Computed values

NiBiNO (P4/nmm, No. 129), under 12 GPa pressure
functional: N12
V/N: 11.9 Å³ per atom

Ag2Zn3In3 (R32)
functional: PET-OMat-S (machine-learned potential)
remark: without LO-TO splitting
highest optical phonon frequency at Γ: 193 cm⁻¹

FePt$_{3}$Pd$_{12}$ intermetallic (P4/mmm, No. 123), under 5 GPa pressure
functional: MACE-MPA-0 (machine-learned potential)
V/N: 14.8 Å³ per atom

Nb$_{3}$Ru$_{4}$Zn intermetallic (R$\bar{3}$m, No. 166)
functional: PBEsol
formation energy per atom: -0.29 eV/atom

ScRh$_{2}$Ga intermetallic (Cmcm, No. 63)
functional: HSE06
calculated bandgap energy: 0.00 eV

MnPt$_{4}$Cd$_{3}$ intermetallic (Pmmm, No. 47), in the MnPt$_{4}$Zn$_{3}$ lattice
functional: r2SCAN
density of electronic states g(E) within roughly 0.2 eV on either side of the Fermi level: 0.198 states/eV per atom
spin polarisation in the vicinity of the Fermi level: -9.89 %
largest local magnetic moment (spin contribution): 4.083 Bohr magnetons

Hf$_{2}$Nb$_{2}$C$_{3}$ (hafnium niobium carbide) (C2/m, No. 12)
functional: r2SCAN
V/N: 13.4 Å³ per atom

Ta2SnO6 (C2/c), -4.5% biaxial strain in the (010) plane, other dimensions held
functional: HSE06
calculated bandgap energy: 2.68 eV

Ba$_{2}$GdNbO$_{6}$ (barium gadolinium niobium oxide) (Fm$\bar{3}$m, No. 225)
functional: HSE06
largest local magnetic moment (spin contribution): 6.831 Bohr magnetons

NiGe (nickel germanide) (P2$_{1}$3, No. 198)
functional: TPSS
remark: doubtful: the average over energy may be far from the value at the Fermi level itself, and can even change the other way
density of electronic states g(E) within roughly 0.2 eV on either side of the Fermi level: 0.405 states/eV per atom

Rh$_{2}$TiGe (rhodium titanium germanide) (Fm$\bar{3}$m, No. 225)
functional: rSCAN
density of electronic states g(E) within roughly 0.2 eV on either side of the Fermi level: 1.236 states/eV per atom
average Fermi velocity: 1.796 10⁵ m/s

Sn4Ge4SeSTe6 (Pm), +1% biaxial strain in the (001) plane
functional: HSE06
longest Sn bond length in the first coordination shell: 3.408 Å
out-of-plane strain normal to (001): -1.232 %

Sn3Si6C (Imm2)
functional: PET-OMAD-S (machine-learned potential)
remark: without LO-TO splitting
highest optical phonon frequency at Γ: 491 cm⁻¹

TiCo$_{2}$Al$_{5}$ intermetallic (I4/mmm, No. 139)
functional: BEEF-vdW
calculated bandgap energy: 0.00 eV

MgCdHfO$_{4}$ (magnesium cadmium hafnium oxide) (Imma, No. 74), in the MgZnHfO$_{4}$ lattice
functional: evGW@r2SCAN
calculated bandgap energy: 5.48 eV

AgSbSe (Pnma, No. 62)
functional: PBEsol
isotropic shear modulus μ (Hill approximation): 11.37 GPa
VRH Young's modulus: 31.45 GPa
VRH Poisson's ratio: 0.383
aggregate compressional wave velocity V$_{P}$: 3.166 km s⁻¹
speed of sound (shear waves, polycrystal): 1.377 km s⁻¹
Debye temperature from elastic constants: 151.6 K

SiN2 (Pa-3), +1.2% biaxial strain in the (001) plane
functional: LDA
remark: doubtful
m$_{h}$* (harmonic average over directions): 0.711 m_e

Gd2MoO2 (I4/mmm)
functional: PBEsol
formation energy per atom: -1.59 eV/atom

tetragonal La2TbAg (No. 139)
functional: MACE-MPA-0 (machine-learned potential)
C$_{44}$: 26.86 GPa
VRH Poisson's ratio: 0.261
aggregate compressional wave velocity V$_{P}$: 2.990 km s⁻¹
speed of sound (shear waves, polycrystal): 1.700 km s⁻¹
Debye temperature from elastic constants: 179.4 K

In2Al3P5 (R3m), -0.75% biaxial strain in the (10-10) plane
functional: r2SCAN
V/N: 22.3 Å³ per atom

ordered NbSe$_{0.75}$S$_{1.25}$ (Cm, No. 8), Cm site ordering, fraction of unlike pairs = 50%
functional: r2SCAN
density of electronic states g(E) within roughly 0.4 eV on either side of the Fermi level: 0.521 states/eV per atom

C$_{4}$H$_{6}$N$_{2}$S$_{2}$Sn (Pmmn, No. 59)
functional: HSE06+D3
m$_{e}$*: 1.12 m_e

VRhAu intermetallic (I4mm, No. 107), in the NbRhAu lattice
functional: N12
magnetic moment per atom: 0.04 μ_B/atom

cubic Mn$_{3}$Ga (Fm$\bar{3}$m, No. 225)
functional: r2SCAN
magnetic moment per atom: 0.94 μ_B/atom
experiment: Mn3Ga (cubic D0_3, Fm-3m): saturation moment per atom = 0.133 μB (film, 300 K, on V-buffered MgO, possible atomic disorder)